Calculations on Zn2SnSb2 (C2/m, no. 12) with r²SCAN+rVV10 yield a density ρ of 5.90 g/cm^3, a cohesion energy of 2.53 eV/atom and a N(EF) of 0.006 per eV per atom. With r²SCAN+U, we obtain for CaNiScO4 (P21/c, no. 14) a density ρ of 4.39 g/cm^3 and an energy above the convex hull of competing phases of 36 meV atom⁻¹. With r²SCAN+rVV10, we obtain for Y2Mn2Te5 (C2/m, no. 12) a density ρ of 5.73 g/cm^3, an energy above the convex hull of competing phases of 30 meV atom⁻¹ and a cohesion energy of 4.28 eV/atom. With r²SCAN+rVV10, we obtain for Y3Nb5S13 (C2/m, no. 12) (without spin polarization) a density ρ of 4.72 g/cm^3, a cohesion energy of 5.86 eV/atom and a N(EF) of 0.305 per eV per atom. Calculations on GaTiN2 (P3m1) with r²SCAN yield a density ρ of 5.80 g/cm^3 and an energy above the convex hull of competing phases of 51 meV atom⁻¹. With r²SCAN, we obtain for HfCuSi (Pnma, no. 62) a density ρ of 9.98 g/cm^3, an energy above the convex hull of competing phases of -37 meV atom⁻¹, a cohesion energy of 5.61 eV/atom and a N(EF) of 0.39 per eV per atom. Calculations on NiAl3SiN5 (P2221, no. 17) with r²SCAN yield a density ρ of 3.85 g/cm^3, an energy above the convex hull of competing phases of 77 meV atom⁻¹ and a cohesion energy of 5.61 eV/atom. Calculations on MgAuInSe2 (P21/m, no. 11) with r²SCAN+rVV10 yield a density ρ of 7.03 g/cm^3, an energy above the convex hull of competing phases of 50 meV atom⁻¹, a cohesion energy of 3.55 eV/atom and a N(EF) of 0.08 per eV per atom. With r²SCAN+rVV10, we obtain for CrZr2AsSe4 (P3m1, no. 156) a density ρ of 5.52 g/cm^3, an energy above the convex hull of competing phases of 58 meV atom⁻¹, a cohesion energy of 4.92 eV/atom and a N(EF) of 0.17 per eV per atom. With r²SCAN, we obtain for ZnScNb2N5 (P4/mmm, no. 123) a density ρ of 5.22 g/cm^3, an energy above the convex hull of competing phases of 354 meV atom⁻¹, a cohesion energy of 5.55 eV/atom and a N(EF) of 0.21 per eV per atom. With r²SCAN, we obtain for NaReSiO6 (P-1, no. 2) a density ρ of 4.16 g/cm^3, an energy above the convex hull of competing phases of 45 meV atom⁻¹ and a cohesion energy of 5.65 eV/atom. With r²SCAN, we obtain for KSnNb2N5 (Pna21) (no spin) a density ρ of 4.21 g/cm^3 and a cohesion energy of 5.18 eV/atom. With r²SCAN, we obtain for CuZn2O3 (P-4m2, no. 115) a density ρ of 5.84 g/cm^3, an energy above the convex hull of competing phases of 46 meV atom⁻¹ and a cohesion energy of 3.86 eV/atom. With r²SCAN+rVV10, we obtain for NiCoSnS4 (P4122, no. 91) a density ρ of 4.72 g/cm^3, an energy above the convex hull of competing phases of 28 meV atom⁻¹ and a cohesion energy of 4.19 eV/atom. With r²SCAN+U, we obtain for TiRu3O6 (P1, no. 1) a density ρ of 7.12 g/cm^3. With r²SCAN, we obtain for U2ZnGa3 (P63/mmc, no. 194) a density ρ of 10.90 g/cm^3, an energy above the convex hull of competing phases of 23 meV atom⁻¹, a cohesion energy of 3.79 eV/atom and a N(EF) of 0.51 per eV per atom.